First-principles data

## ordered Cd₀.₂Mg₀.₃Hg₀.₅S₀.₈Te₀.₁Se₀.₁ (space group No. 6)
MACE-MPA-0 (machine-learned potential) results
V/N: 27.2 Å^3/atom

## ordered Cs₀.₅Rb₀.₅TlBi₂O₄ (space group No. 5)
PBE results
CBM effective mass: 0.70 mₑ